surface-hydroxylated α-Al₂O₃(0001) with bridge-bonded OH at an areal density of 15.3 nm⁻², band of the Ru-C stretch of CH bonded to two C and Ru (mixed with the skeletal bend at CH bonded to two C and Ru; the higher in wavenumber of 2 such; one mode per cell) at the reacting site after the step Ru(chd)(CO)3 → Ru(chd)(CO)2* + CO (chd = 1,3-cyclohexadiene), in-plane cell area of 1.4 nm² by r2SCAN+rVV10 (remark: such values missed their lab check in r2SCAN+rVV10; the product may have lower forms; less sure, as it couples to atoms that were held) => vibrational frequency in the harmonic approximation 442 1/cm, harmonic wavenumber ν̃ of the deuterated analogue (D instead of H) 409 1/cm
SiO₂(101) (α-cristobalite, 4.9 single silanols/nm²), band of the bend of OH bonded to Si (one mode per cell) at the reacting site before the step Hf-O-H* + GaMe3 → Hf-O-GaMe2* + CH4 (earlier: HfCl4 binds at O-H and loses Cl as HCl, then H2O replaces the grafted group's Cl with OH, releasing HCl (three times)), in-plane cell area of 1.6 nm² by DFT-PBEsol (remark: such values missed their lab check in r2SCAN+rVV10) => vibrational frequency in the harmonic approximation 1106 1/cm
hydroxylated (0001) surface of hexagonal La₂O₃ with 10.0 OH groups per square nanometer, band of the symmetric La-O stretch of OH bonded to Hf and two La (mixed with the skeletal bend at Hf bonded to three Cl and three O; one mode per cell) at the reacting site after the step O-H* + HfCl4 → O-HfCl3* + HCl, in-plane cell area of 1.2 nm² by DFT-PBEsol (remark: such values missed their lab check in r2SCAN+rVV10; one of several forms of this termination; the product may have lower forms; less sure, as it couples to atoms that were held) => vibrational frequency in the harmonic approximation 307 1/cm
GaAs(110) passivated with one OH group on every outermost Ga and one H atom on every outermost As, band of the umbrella of CH3 bonded to Si (3 modes per cell) at the reacting site after the step O-H* + SiMe3(NMe2) → O-SiMe3* + HNMe2, in-plane cell area of 1.4 nm² by r2SCAN+rVV10 (remark: the product may have lower forms) => intensity-weighted band center in the harmonic approximation 1255 1/cm, harmonic wavenumber ν̃ of the deuterated analogue (D instead of H) 1001 1/cm
otherwise H-covered Si(110), band of the bend of SiH bonded to three Si (8 modes per cell) beside the reacting site before the step SnCl4(g) → SnCl3* + Cl* (at two bonded surface atoms (bare Si and bare Si)), 1.3 nm² cell by r2SCAN+rVV10 => intensity-weighted band center in the harmonic approximation 626 1/cm, harmonic wavenumber ν̃ of the deuterated analogue (D instead of H) 467 1/cm
a-InGaZnO₄ surface at a coverage of 6.9 OH/nm², band of the Ga-O stretch of O bonded to Ga and Si (mixed with the Si-O stretch of O bonded to Ga and Si; one mode per cell) at the reacting site before the step O-H* + O-SiH3* → (O)2SiH2* + H2 (earlier: SiH3(NiPr2) binds at O-H and loses NiPr2 as HNiPr2), in-plane cell area of 1.2 nm² by DFT-PBEsol (remark: such values missed their lab check in r2SCAN+rVV10; one small patch, and a learned potential made the glass) => vibrational frequency in the harmonic approximation 504 1/cm
bare Mo(110), band of the C-H stretch of CH3 bonded to Mo and Si (the lower in wavenumber of 2 such; 2 modes per cell) at the reacting site after the step SiMe3(NMe2) → SiMe3* + NMe2*, 1.1 nm² cell by rev-vdW-DF2 (remark: such values missed their lab check in r2SCAN+rVV10; the product may have lower forms) => intensity-weighted band center in the harmonic approximation 2529 1/cm
AlN(101̄0) passivated with one NH₂ group on every outermost Al and one H atom on every outermost N, band of the N-H stretch of hydrogen-bonded NH2 bonded to Al (one mode per cell) at the reacting site before the step N-H* + N-Hf(NH2)3* → (N)2Hf(NH2)2* + NH3 (earlier: HfCl4 binds at N-H and loses Cl as HCl, then NH3 replaces the grafted group's Cl with NH2, releasing HCl (three times)), in-plane cell area of 0.9 nm² by DFT-PBEsol (remark: another conformer than in r2SCAN+rVV10) => vibrational frequency in the harmonic approximation 3296 1/cm